Simulation summary

SiH2I2 adsorbed on Si-terminated MnP-type RhSi(011) (axes b < a < c) precovered with 8.2 I per nm², 1.58 nm² cell / rev-vdW-DF2 / q_Bader(ads): 0.02 e / adsorption-induced work function shift Δφ: -0.17 eV / largest harmonic frequency of the adsorbed species: 2195 cm-1